Q: What does DFT-r2SCAN give for an O atom (bonded to 1 In and 2 Ga; 3.27 Å from the defect) at an O vacancy (charge 0; the missing O was bonded to 2 Ga and 1 Zn; nearest metals Zn at 1.6 Å, Ga at 1.6 Å, Ga at 1.6 Å, Ga at 3.1 Å and Ga at 3.3 Å) in amorphous oxide with a metal composition of In:Ga:Zn = 1:2:1 (remark: such values missed their lab check; a learned potential made the glass)?
A: The ¹⁷O QCC (C_Q) is 4.29 MHz and the electric field gradient asymmetry parameter is 0.57.

Q: What does r2SCAN with semicore states give for an O atom (bonded to 3 In at 2.00 to 2.15 Å) in reduced-density amorphous InGaZnO$_4$ (ρ = 5.24 g cm⁻³) (defect-free, quenched sample 1) (remark: such values missed their lab check; a learned potential made the glass)?
A: The ¹⁷O QCC (C_Q) is -4.81 MHz.

Task: estimate the HSE06 on r2SCAN geometries result for an O atom (bonded to 3 In and 1 Zn at 1.89 to 2.23 Å) in amorphous In-Ga-Zn oxide (In:Ga:Zn = 10:1:1) (defect-free, quenched sample 2) (remark: such values missed their lab check; a learned potential made the glass).
Answer: ¹⁷O QCC (C_Q) 1.13 MHz

Task: estimate the HSE06 on r2SCAN geometries result for an O atom (bonded to 3 In and 1 Ga at 1.99 to 2.24 Å) in amorphous oxide with a metal composition of In:Ga:Zn = 3:1:1 (defect-free, quenched sample 4) (remark: such values missed their lab check; a learned potential made the glass).
Answer: ¹⁷O QCC (C_Q) -1.49 MHz

Q: What does DFT-r2SCAN give for an O atom (bonded to 2 In, 1 Ga and 1 Zn; 2.75 Å from the defect) at interstitial H (charge +1; as a hydroxyl; nearest metals In at 2.6 Å, In at 2.6 Å, In at 2.7 Å, Ga at 2.8 Å and In at 3.0 Å) in amorphous In-Ga-Zn oxide (In:Ga:Zn = 4:2:3) (remark: such values missed their lab check; a learned potential made the glass; the sign means little, as η is near 1)?
A: The ¹⁷O QCC (C_Q) is -2.46 MHz and the electric field gradient asymmetry parameter is 0.90.

Q: What does HSE06 on r2SCAN geometries give for an O atom (bonded to 1 In, 1 Ga and 1 Zn; 2.44 Å from the defect) at an O vacancy holding two H (charge +2; as one H on metal and a hydroxyl; the missing O was bonded to 1 In, 1 Ga and 1 Zn; nearest metals Ga at 2.1 Å, Zn at 2.5 Å, In at 2.7 Å, Zn at 3.3 Å and Ga at 3.5 Å) in amorphous oxide with a metal composition of In:Ga:Zn = 1:3:6 (remark: such values missed their lab check; a learned potential made the glass)?
A: The ¹⁷O QCC (C_Q) is 4.50 MHz.

Q: What does HSE06 on r2SCAN geometries give for an O atom (bonded to 3 Ga at 1.84 to 1.95 Å) in amorphous form of Ga$_2$O$_3$ (defect-free, quenched sample 1) (remark: such values missed their lab check; a learned potential made the glass)?
A: The ¹⁷O QCC (C_Q) is 5.78 MHz.

Q: What does DFT-r2SCAN give for an O atom (bonded to 2 In and 2 Zn; 2.66 Å from the defect) at an O vacancy holding one H (charge +1; as H on metal; the missing O was bonded to 2 In, 1 Ga and 1 Zn; nearest metals Ga at 2.0 Å, Zn at 2.2 Å, In at 2.4 Å, In at 2.6 Å and In at 2.8 Å) in amorphous oxide with a metal composition of In:Ga:Zn = 4:1:1 (remark: such values missed their lab check; a learned potential made the glass)?
A: The ¹⁷O QCC (C_Q) is 2.97 MHz and the electric field gradient asymmetry parameter is 0.70.